Relaxed structures from a DFT study of Cu on Zn's site at the Zn core of the 30° Shockley partial in ZnS (F-43m)

They can include metastable forms and reference structures, such as a clean host or a free molecule. Learned potentials proposed many of the starting structures, and made any amorphous part.

The defect in the perfect supercell (CuS288Zn287, charge -1), relaxed in r2SCAN:
576
Lattice="19.8046 -18.672 0 19.8046 18.672 0 0 0 15.2456" pbc="T T T"
S 19.806 -16.34 0
Zn 22.006 -15.562 0
S 15.404 -13.228 0
S 22.007 -13.228 0
Zn 17.605 -12.452 -0.001
Zn 24.209 -12.446 -0.001
S 11.003 -10.116 0
S 17.605 -10.116 0
S 24.207 -10.115 0
Zn 13.204 -9.339 0
Zn 19.808 -9.338 0
S 13.204 -7.004 0
S 19.805 -7.004 0
S 26.405 -7.001 0.002
Zn 8.802 -6.226 0
Zn 15.405 -6.226 0
Zn 22.01 -6.226 -0.001
S 8.803 -3.892 0
S 15.405 -3.892 0
S 22.007 -3.891 0
S 28.612 -3.895 0
Zn 4.399 -3.113 0
Zn 11.003 -3.112 0
Zn 17.606 -3.113 -0.001
S 4.403 -0.779 0
S 11.004 -0.78 0
S 17.605 -0.78 -0.001
S 24.206 -0.78 -0.001
S 30.805 -0.779 0.002
S 37.41 -0.781 -0.001
Zn 6.602 0.001 0
Zn 13.204 0.002 0
Zn 19.806 0 -0.001
S 6.604 2.333 0
S 13.203 2.333 -0.001
S 19.804 2.333 -0.001
S 26.406 2.332 0
S 33.008 2.332 0
Zn 8.805 3.117 -0.001
Zn 15.403 3.117 -0.001
Zn 22.005 3.111 -0.001
Zn 28.608 3.107 -0.001
Zn 35.207 3.106 -0.001
S 8.805 5.446 -0.001
S 22.004 5.445 -0.001
S 28.606 5.445 0
Zn 17.599 6.231 -0.001
Zn 24.204 6.222 -0.001
Zn 30.807 6.22 0
S 17.601 8.559 -0.002
S 24.205 8.557 -0.001
Zn 19.796 9.338 -0.001
Zn 26.404 9.334 -0.001
S 26.407 11.669 0
Zn 21.999 12.446 -0.001
S 22.006 14.781 -0.001
Zn 19.801 18.667 -0.001
Zn 18.703 -15.565 1.905
S 18.706 -13.229 1.905
S 25.309 -13.226 1.905
Zn 14.303 -12.453 1.905
Zn 20.907 -12.45 1.905
S 14.304 -10.117 1.906
S 20.906 -10.116 1.906
S 27.51 -10.112 1.904
Zn 9.902 -9.339 1.905
Zn 16.505 -9.339 1.905
Zn 23.11 -9.336 1.904
S 9.903 -7.004 1.905
S 16.505 -7.004 1.905
S 23.104 -7.002 1.907
S 29.709 -6.997 1.9
Zn 12.104 -6.226 1.905
Zn 18.707 -6.226 1.905
Zn 25.313 -6.226 1.901
Zn 31.932 -6.242 1.862
S 5.503 -3.891 1.905
S 12.104 -3.892 1.905
S 18.705 -3.892 1.905
S 25.307 -3.89 1.906
S 31.903 -3.895 1.9
Zn 7.702 -3.112 1.905
Zn 14.305 -3.113 1.905
Zn 20.909 -3.114 1.904
Zn 27.518 -3.122 1.895
Zn 34.099 -3.127 1.893
S 1.102 -0.779 1.906
S 7.703 -0.779 1.906
S 14.304 -0.78 1.905
S 20.905 -0.779 1.905
S 27.506 -0.78 1.906
S 34.106 -0.783 1.903
Zn 3.3 -0.001 1.905
Zn 9.903 0.002 1.905
Zn 16.505 0.001 1.905
Zn 23.108 -0.003 1.904
Zn 29.71 -0.007 1.901
Zn 36.303 -0.009 1.903
S 3.303 2.333 1.905
S 9.904 2.333 1.905
S 16.504 2.332 1.905
S 23.105 2.333 1.905
S 29.706 2.333 1.907
S 36.309 2.33 1.905
Zn 5.504 3.114 1.905
Zn 12.104 3.118 1.905
Zn 18.703 3.114 1.905
Zn 25.307 3.109 1.904
Zn 31.907 3.105 1.904
S 12.103 5.446 1.904
S 18.703 5.446 1.904
S 25.305 5.445 1.905
S 31.907 5.444 1.906
Zn 7.707 6.231 1.903
Zn 14.303 6.233 1.905
Zn 20.901 6.225 1.905
Zn 27.506 6.221 1.905
S 14.303 8.555 1.904
S 20.904 8.558 1.904
S 27.506 8.557 1.905
Zn 9.912 9.349 1.893
Zn 16.494 9.342 1.905
Zn 23.102 9.335 1.905
S 16.506 11.671 1.904
S 23.106 11.669 1.905
Zn 18.696 12.445 1.905
Zn 25.304 12.447 1.905
S 18.704 14.781 1.904
Zn 20.9 15.557 1.905
S 19.806 -16.34 3.811
Zn 22.006 -15.561 3.811
S 15.404 -13.229 3.811
S 22.007 -13.227 3.811
Zn 17.605 -12.452 3.811
Zn 24.21 -12.446 3.81
S 11.003 -10.116 3.811
S 17.605 -10.117 3.811
S 24.208 -10.114 3.811
Zn 13.204 -9.339 3.811
Zn 19.807 -9.338 3.811
Zn 26.414 -9.333 3.808
S 13.204 -7.005 3.811
S 19.805 -7.004 3.812
S 26.407 -7.001 3.811
Zn 8.802 -6.225 3.811
Zn 15.405 -6.226 3.811
Zn 22.008 -6.226 3.811
Zn 28.618 -6.227 3.8
S 8.803 -3.891 3.811
S 15.404 -3.892 3.811
S 22.005 -3.891 3.811
S 28.606 -3.89 3.811
S 35.206 -3.892 3.809
Zn 4.399 -3.113 3.811
Zn 11.004 -3.112 3.811
Zn 17.606 -3.114 3.811
Zn 24.211 -3.115 3.809
Zn 30.813 -3.123 3.8
S 4.403 -0.779 3.811
S 11.004 -0.78 3.811
S 17.604 -0.78 3.811
S 24.205 -0.779 3.811
S 30.805 -0.781 3.811
S 37.408 -0.781 3.811
Zn 6.602 0.001 3.811
Zn 13.204 0.002 3.811
Zn 19.806 -0.001 3.811
Zn 26.409 -0.005 3.809
Zn 33.006 -0.01 3.808
S 6.604 2.334 3.811
S 13.203 2.333 3.811
S 19.804 2.333 3.811
S 26.405 2.333 3.811
S 33.007 2.33 3.811
Zn 8.805 3.117 3.811
Zn 15.404 3.114 3.811
Zn 22.005 3.111 3.81
Zn 28.607 3.108 3.811
Zn 35.207 3.105 3.81
S 8.804 5.447 3.811
S 15.404 5.443 3.811
S 22.004 5.445 3.811
S 28.606 5.445 3.811
Zn 11.006 6.233 3.809
Zn 17.601 6.227 3.811
Zn 24.204 6.223 3.811
Zn 30.807 6.22 3.811
S 11.003 8.561 3.809
S 17.604 8.557 3.811
S 24.205 8.557 3.811
Zn 13.207 9.344 3.806
Zn 19.8 9.337 3.811
Zn 26.405 9.334 3.811
S 13.2 11.672 3.811
S 19.807 11.67 3.811
S 26.407 11.669 3.811
Zn 15.397 12.441 3.806
Zn 22.002 12.447 3.811
S 22.006 14.781 3.811
Zn 17.597 15.553 3.809
Zn 19.801 18.668 3.811
Zn 18.704 -15.565 5.717
S 18.706 -13.228 5.717
S 25.308 -13.226 5.717
Zn 14.303 -12.453 5.717
Zn 20.907 -12.45 5.717
S 14.304 -10.117 5.717
S 20.907 -10.115 5.717
S 27.509 -10.112 5.717
Zn 9.902 -9.339 5.717
Zn 16.505 -9.339 5.717
Zn 23.111 -9.336 5.717
S 9.903 -7.004 5.717
S 16.504 -7.005 5.717
S 23.106 -7.002 5.717
S 29.705 -7 5.717
Zn 12.104 -6.226 5.717
Zn 18.706 -6.226 5.717
Zn 25.313 -6.225 5.717
Zn 31.912 -6.228 5.717
S 5.503 -3.891 5.717
S 12.104 -3.892 5.717
S 18.705 -3.892 5.717
S 25.306 -3.89 5.717
S 31.904 -3.89 5.717
Zn 7.702 -3.112 5.717
Zn 14.305 -3.113 5.717
Zn 20.908 -3.113 5.717
Zn 27.513 -3.118 5.717
Zn 34.105 -3.122 5.717
S 1.101 -0.78 5.717
S 7.704 -0.779 5.717
S 14.304 -0.78 5.717
S 20.904 -0.779 5.717
S 27.505 -0.779 5.717
S 34.106 -0.781 5.717
Zn 3.3 -0.001 5.717
Zn 9.904 0.002 5.717
Zn 16.505 0 5.717
Zn 23.107 -0.002 5.717
Zn 29.709 -0.008 5.717
Zn 36.305 -0.008 5.717
S 3.303 2.333 5.717
S 9.904 2.334 5.717
S 16.504 2.331 5.717
S 23.104 2.333 5.717
S 29.706 2.332 5.717
S 36.309 2.331 5.717
Zn 5.503 3.114 5.717
Zn 12.104 3.117 5.717
Zn 18.704 3.113 5.717
Zn 25.306 3.109 5.717
Zn 31.907 3.105 5.717
S 12.103 5.446 5.717
S 18.704 5.445 5.717
S 25.305 5.445 5.717
S 31.907 5.443 5.717
Zn 7.707 6.229 5.717
Zn 14.304 6.229 5.717
Zn 20.902 6.224 5.717
Zn 27.505 6.222 5.717
S 14.303 8.557 5.716
S 20.905 8.557 5.717
S 27.506 8.557 5.717
Zn 9.91 9.342 5.717
Zn 16.5 9.338 5.717
Zn 23.103 9.335 5.717
S 16.504 11.67 5.717
S 23.108 11.669 5.717
Zn 18.699 12.445 5.717
Zn 25.305 12.447 5.717
S 18.704 14.781 5.717
Zn 20.9 15.557 5.717
S 19.806 -16.34 7.623
Zn 22.006 -15.561 7.623
S 15.404 -13.229 7.622
S 22.007 -13.227 7.622
Zn 17.605 -12.452 7.623
Zn 24.21 -12.446 7.623
S 11.003 -10.116 7.622
S 17.605 -10.117 7.622
S 24.208 -10.114 7.623
Zn 13.204 -9.34 7.623
Zn 19.807 -9.338 7.623
Zn 26.414 -9.333 7.626
S 13.204 -7.005 7.622
S 19.805 -7.004 7.622
S 26.407 -7.001 7.622
Zn 8.802 -6.225 7.623
Zn 15.405 -6.226 7.623
Zn 22.008 -6.226 7.622
Zn 28.618 -6.227 7.633
S 8.803 -3.891 7.622
S 15.404 -3.892 7.623
S 22.005 -3.891 7.622
S 28.606 -3.89 7.623
S 35.206 -3.892 7.624
Zn 4.399 -3.113 7.622
Zn 11.004 -3.112 7.622
Zn 17.606 -3.114 7.623
Zn 24.211 -3.115 7.624
Zn 30.813 -3.123 7.633
S 4.403 -0.779 7.622
S 11.004 -0.78 7.622
S 17.604 -0.78 7.623
S 24.205 -0.779 7.622
S 30.805 -0.781 7.622
S 37.408 -0.781 7.623
Zn 6.602 0.001 7.623
Zn 13.204 0.002 7.623
Zn 19.806 -0.001 7.623
Zn 26.409 -0.005 7.624
Zn 33.006 -0.01 7.626
S 6.604 2.334 7.622
S 13.203 2.333 7.623
S 19.804 2.333 7.623
S 26.405 2.333 7.622
S 33.007 2.33 7.623
Zn 8.805 3.117 7.623
Zn 15.404 3.114 7.622
Zn 22.005 3.111 7.623
Zn 28.607 3.108 7.622
Zn 35.207 3.105 7.623
S 8.804 5.447 7.623
S 15.404 5.443 7.622
S 22.004 5.445 7.623
S 28.606 5.445 7.622
Zn 11.006 6.233 7.625
Zn 17.601 6.227 7.623
Zn 24.204 6.223 7.623
Zn 30.807 6.22 7.622
S 11.003 8.561 7.624
S 17.604 8.557 7.622
S 24.205 8.557 7.623
Zn 13.207 9.344 7.627
Zn 19.8 9.337 7.622
Zn 26.405 9.334 7.623
S 13.2 11.672 7.622
S 19.807 11.67 7.622
S 26.407 11.669 7.623
Zn 15.397 12.441 7.628
Zn 22.002 12.447 7.622
S 22.006 14.781 7.622
Zn 17.597 15.553 7.625
Zn 19.801 18.668 7.623
Zn 18.703 -15.565 9.529
S 18.706 -13.229 9.528
S 25.309 -13.226 9.528
Zn 14.303 -12.453 9.528
Zn 20.907 -12.45 9.528
S 14.304 -10.117 9.528
S 20.906 -10.116 9.528
S 27.509 -10.112 9.53
Zn 9.902 -9.339 9.528
Zn 16.505 -9.339 9.528
Zn 23.11 -9.336 9.529
S 9.903 -7.004 9.528
S 16.505 -7.004 9.528
S 23.104 -7.002 9.527
S 29.709 -6.997 9.533
Zn 12.104 -6.226 9.528
Zn 18.707 -6.226 9.528
Zn 25.313 -6.226 9.532
S 5.503 -3.891 9.528
S 12.104 -3.892 9.528
S 18.705 -3.892 9.528
S 25.307 -3.89 9.527
S 31.903 -3.895 9.533
Zn 7.702 -3.112 9.528
Zn 14.305 -3.113 9.528
Zn 20.909 -3.114 9.529
Zn 27.518 -3.122 9.539
Zn 34.099 -3.127 9.54
S 1.102 -0.779 9.528
S 7.703 -0.779 9.528
S 14.304 -0.78 9.528
S 20.905 -0.779 9.528
S 27.506 -0.78 9.527
S 34.106 -0.783 9.53
Zn 3.3 -0.001 9.528
Zn 9.903 0.002 9.528
Zn 16.505 0.001 9.529
Zn 23.108 -0.003 9.529
Zn 29.71 -0.007 9.532
Zn 36.303 -0.009 9.531
S 3.303 2.333 9.528
S 9.904 2.333 9.528
S 16.504 2.332 9.529
S 23.105 2.333 9.528
S 29.705 2.333 9.527
S 36.309 2.331 9.528
Zn 5.504 3.114 9.529
Zn 12.104 3.118 9.529
Zn 18.703 3.114 9.529
Zn 25.307 3.109 9.529
Zn 31.907 3.105 9.529
S 12.103 5.446 9.529
S 18.703 5.446 9.529
S 25.305 5.445 9.528
S 31.907 5.444 9.528
Zn 7.707 6.231 9.531
Zn 14.303 6.233 9.529
Zn 20.901 6.225 9.529
Zn 27.506 6.221 9.528
S 14.303 8.555 9.529
S 20.904 8.558 9.529
S 27.506 8.557 9.528
Zn 9.912 9.349 9.54
Zn 16.494 9.342 9.528
Zn 23.102 9.335 9.529
S 16.506 11.671 9.529
S 23.106 11.669 9.529
Zn 18.696 12.445 9.529
Zn 25.304 12.447 9.528
S 18.704 14.781 9.529
Zn 20.899 15.557 9.529
Zn 31.931 -6.242 9.571
S 19.806 -16.34 11.434
Zn 22.006 -15.562 11.434
S 15.404 -13.228 11.434
S 22.007 -13.228 11.434
Zn 17.605 -12.452 11.434
Zn 24.209 -12.446 11.435
S 11.003 -10.116 11.434
S 17.605 -10.116 11.434
S 24.207 -10.115 11.434
Zn 13.204 -9.339 11.434
Zn 19.808 -9.338 11.434
Zn 26.414 -9.33 11.44
S 13.204 -7.004 11.434
S 19.805 -7.004 11.434
S 26.405 -7.001 11.431
Zn 8.802 -6.226 11.434
Zn 15.405 -6.226 11.434
Zn 22.01 -6.226 11.434
S 8.803 -3.892 11.434
S 15.405 -3.892 11.434
S 22.007 -3.891 11.434
S 28.612 -3.895 11.434
S 35.205 -3.895 11.439
Zn 4.399 -3.113 11.434
Zn 11.003 -3.112 11.434
Zn 17.606 -3.113 11.434
Zn 24.214 -3.117 11.436
S 4.403 -0.779 11.434
S 11.004 -0.78 11.434
S 17.605 -0.78 11.434
S 24.206 -0.78 11.434
S 30.805 -0.779 11.431
S 37.41 -0.781 11.434
Zn 6.602 0.001 11.434
Zn 13.204 0.002 11.434
Zn 19.806 0 11.434
Zn 26.413 -0.007 11.436
Zn 33.004 -0.011 11.44
S 6.604 2.333 11.434
S 13.203 2.333 11.434
S 19.804 2.333 11.434
S 26.406 2.332 11.434
S 33.008 2.332 11.434
Zn 8.805 3.117 11.434
Zn 15.403 3.117 11.434
Zn 22.005 3.111 11.434
Zn 28.608 3.107 11.434
Zn 35.207 3.106 11.435
S 8.805 5.446 11.434
S 15.402 5.445 11.435
S 22.004 5.445 11.434
S 28.606 5.445 11.434
Zn 11.006 6.243 11.436
Zn 17.599 6.231 11.434
Zn 24.204 6.222 11.434
Zn 30.807 6.22 11.434
S 11.006 8.562 11.439
S 17.601 8.559 11.435
S 24.205 8.557 11.434
Zn 19.796 9.338 11.434
Zn 26.404 9.334 11.434
Zn 13.202 9.389 11.435
S 19.804 11.671 11.435
S 26.407 11.669 11.434
Zn 15.352 12.43 11.435
Zn 21.999 12.446 11.434
S 22.006 14.781 11.434
Zn 17.587 15.55 11.436
Zn 19.801 18.667 11.434
Zn 28.635 -6.241 11.475
Zn 30.832 -3.134 11.475
S 13.186 11.682 11.463
Zn 18.704 -15.564 13.34
S 18.706 -13.228 13.34
S 25.307 -13.229 13.34
Zn 14.304 -12.453 13.34
Zn 20.907 -12.449 13.34
S 14.304 -10.116 13.34
S 20.906 -10.116 13.34
S 27.508 -10.117 13.34
Zn 9.902 -9.339 13.34
Zn 16.505 -9.339 13.34
Zn 23.111 -9.336 13.34
Zn 29.711 -9.284 13.339
S 9.903 -7.004 13.34
S 16.505 -7.004 13.34
S 23.106 -7.003 13.34
S 29.739 -6.991 13.339
Zn 12.104 -6.226 13.34
Zn 18.707 -6.226 13.34
Zn 25.317 -6.23 13.339
Cu 31.906 -6.222 13.339
S 5.503 -3.891 13.34
S 12.104 -3.892 13.34
S 18.706 -3.892 13.34
S 25.309 -3.892 13.339
S 31.906 -3.924 13.34
Zn 7.702 -3.112 13.34
Zn 14.305 -3.113 13.34
Zn 20.909 -3.114 13.339
Zn 27.524 -3.125 13.339
Zn 34.059 -3.135 13.339
S 1.102 -0.78 13.34
S 7.703 -0.78 13.34
S 14.304 -0.78 13.34
S 20.905 -0.779 13.34
S 27.508 -0.782 13.339
S 34.111 -0.78 13.339
Zn 3.299 -0.002 13.34
Zn 9.903 0.002 13.34
Zn 16.505 0.001 13.34
Zn 23.109 -0.003 13.339
Zn 29.715 -0.01 13.339
Zn 36.302 -0.007 13.34
S 3.302 2.332 13.34
S 9.904 2.333 13.34
S 16.504 2.332 13.339
S 23.105 2.333 13.339
S 29.706 2.333 13.339
S 36.311 2.333 13.34
Zn 5.503 3.113 13.34
Zn 12.104 3.119 13.34
Zn 18.703 3.115 13.339
Zn 25.307 3.108 13.339
Zn 31.907 3.105 13.34
S 12.103 5.446 13.339
S 18.703 5.446 13.339
S 25.305 5.444 13.339
S 31.908 5.444 13.34
Zn 7.705 6.232 13.34
Zn 14.3 6.242 13.339
Zn 20.901 6.226 13.339
Zn 27.506 6.221 13.34
S 14.297 8.562 13.339
S 20.903 8.558 13.339
S 27.506 8.557 13.34
Zn 16.487 9.348 13.339
Zn 23.101 9.335 13.339
S 16.498 11.674 13.339
S 23.106 11.669 13.339
Zn 18.685 12.444 13.339
Zn 25.304 12.447 13.34
S 18.704 14.781 13.339
Zn 20.898 15.556 13.34
Zn 26.414 -9.33 15.239
Zn 28.635 -6.241 15.204
S 35.205 -3.895 15.24
Zn 24.214 -3.117 15.243
Zn 30.831 -3.134 15.205
Zn 26.413 -0.007 15.243
Zn 33.004 -0.011 15.239
S 15.402 5.445 15.244
Zn 11.006 6.243 15.243
S 11.006 8.562 15.24
Zn 13.202 9.389 15.243
S 13.186 11.682 15.215
S 19.804 11.671 15.244
Zn 15.353 12.43 15.244
Zn 17.587 15.55 15.243
